OH-terminated amorphous SiO2 (4.1 OH nm⁻²), reaction O-H* + HfCl4 → O-HfCl3* + HCl at a full inhibitor layer of benzoic acid (bound by PhCOOH + OH* → C7H5O2* + H2O; 3.4 per nm²), A = 1.45 nm², P = 10 Pa by transition-state theory on r2SCAN+rVV10 (remark: not checked against measurements; one patch of a glass that a learned potential made; the slab has a lower form; with estimated vibrations) → log10 of the net rate per site in s⁻¹, ignoring competing reactions (150 °C) -11.4, log10 of the net rate per site in s⁻¹, ignoring competing reactions (250 °C) -9.4, log10 of the net rate per site in s⁻¹, ignoring competing reactions (350 °C) -8.1
bare W(110), reaction C11H19O2* + H2 → Hthd + H* at a full inhibitor layer of 2,2,6,6-tetramethyl-3,5-heptanedione (enol) (bound by Hthd → C11H19O2* + ½ H2; 1.3 per nm²), 1.48 nm² cell, gas at 10 Pa by transition-state theory on optB88-vdW//r2SCAN+rVV10 (remark: r2SCAN+rVV10 missed its lab check on layers' densities and losses) → log10 of the net rate per site in s⁻¹, ignoring competing reactions (150 °C) -28.1, log10 of the net rate per site in s⁻¹, ignoring competing reactions (250 °C) -18.9, log10 of the net rate per site in s⁻¹, ignoring competing reactions (350 °C) -13.7, log10 of the net rate per site in s⁻¹, ignoring competing reactions (450 °C) -10.5
OH-terminated amorphous HfO2 (6.7 OH nm⁻²), reaction O-[C3H9Si]* + ZrCp(NMe2)3 → O-Zr(C5H5)(NMe2)2* + [C3H9Si]NMe2 (ZrCp(NMe2)3 = (cyclopentadienyl)tris(dimethylamido)zirconium) at a full inhibitor layer of (dimethylamino)trimethylsilane (bound by SiMe3(NMe2) + H* → SiC3H9* + C2H7N; 2.5 per nm²), A = 1.19 nm², P = 10 Pa by transition-state theory on optB88-vdW//r2SCAN+rVV10 (remark: not checked against measurements; a higher saddle may lie on the way; a spectator ligand has slipped on or left its metal; from a constrained structure, not a true saddle; one patch of a glass that a learned potential made; with estimated vibrations) → log10 of the net rate per site in s⁻¹, ignoring competing reactions (150 °C) -27.5, log10 of the net rate per site in s⁻¹, ignoring competing reactions (250 °C) -23.3, log10 of the net rate per site in s⁻¹, ignoring competing reactions (350 °C) -20.4
hydroxyl-covered wurtzite ZnO(0001) (bridging OH coverage 5.6 nm⁻²), reaction Mo(CO)6 → MoC6O6* (in which the surface's O-H bond parts), A = 1.08 nm², P = 10 Pa by transition-state theory on r2SCAN+rVV10 (remark: this method missed its lab check on sticking probabilities; the polar slab has an unscreened field; the product can fall back, so it assumes a further step that takes 1 s) → log10 of the net rate per site in s⁻¹, ignoring competing reactions (150 °C) 1.2, log10 of the net rate per site in s⁻¹, ignoring competing reactions (250 °C) -1.8, log10 of the net rate per site in s⁻¹, ignoring competing reactions (350 °C) -4.0, log10 of the net rate per site in s⁻¹, ignoring competing reactions (450 °C) -5.5